Calculated properties

At the DFT-r2SCAN level, LaCo2B6 (space group Immm) shows a CIELAB lightness of 74, a redness (a*) of 2, a yellowness (b*) of 8 and a CIELAB chroma C* of 8.

According to r2SCAN+rVV10, Y5GeSe5 (space group #12) has a CIELAB lightness of 56, a redness (a*) of 6, a yellowness (b*) of 0.00 and a CIELAB chroma C* of 6.

According to r2SCAN+rVV10, Y2InS (space group R3m) has a CIELAB lightness of 76, a redness (a*) of 0.00, a yellowness (b*) of 2 and a CIELAB chroma C* of 2.

At the DFT-r2SCAN level, YTi2Ga4 (space group #139) shows a CIELAB lightness of 76, a redness (a*) of 0.00, a yellowness (b*) of 2 and a CIELAB chroma C* of 2.

At the DFT-r2SCAN level, YPt8Sb2 (space group #12) shows a CIELAB lightness of 79, a redness (a*) of 1, a yellowness (b*) of 4 and a CIELAB chroma C* of 4.

According to r2SCAN+rVV10, Ba5YS6 (space group #12) has a CIELAB lightness of 40, a redness (a*) of -2, a yellowness (b*) of -9 and a CIELAB chroma C* of 10.

According to r2SCAN+rVV10, Ra3GaN3 (space group #176) has a CIELAB lightness of 57, a redness (a*) of -2, a yellowness (b*) of -3 and a CIELAB chroma C* of 4.

According to DFT-r2SCAN, WFe4Pt (space group #216) has a CIELAB lightness of 81, a redness (a*) of -1, a yellowness (b*) of 2 and a CIELAB chroma C* of 2.

At the DFT-r2SCAN level, Zr5NbRh4 (space group #123) shows a CIELAB lightness of 78, a redness (a*) of 2, a yellowness (b*) of 11 and a CIELAB chroma C* of 11.

At the DFT-r2SCAN level, Sc3AuC (space group #74) shows a CIELAB lightness of 72, a redness (a*) of -4, a yellowness (b*) of 1 and a CIELAB chroma C* of 4.

According to DFT-r2SCAN, Hf2IrB2 (space group #127) has a CIELAB lightness of 76, a redness (a*) of 1, a yellowness (b*) of 8 and a CIELAB chroma C* of 8.

According to DFT-r2SCAN, RhZn4 (space group #87) has a CIELAB lightness of 79, a redness (a*) of -1, a yellowness (b*) of 5 and a CIELAB chroma C* of 5.

At the DFT-r2SCAN level, YMg11Rh (space group C2/m) shows a CIELAB lightness of 85, a redness (a*) of 1, a yellowness (b*) of -3 and a CIELAB chroma C* of 3.

At the DFT-r2SCAN level, LaPdAu (space group #189) shows a CIELAB lightness of 71, a redness (a*) of 6, a yellowness (b*) of 2 and a CIELAB chroma C* of 6.

According to DFT-r2SCAN, Pt2AgSn (space group #123) has a CIELAB lightness of 77, a redness (a*) of 3, a yellowness (b*) of 2 and a CIELAB chroma C* of 4.

According to DFT-r2SCAN, MgNiRhSb (space group #216) has a CIELAB lightness of 71, a redness (a*) of -2, a yellowness (b*) of -8 and a CIELAB chroma C* of 9.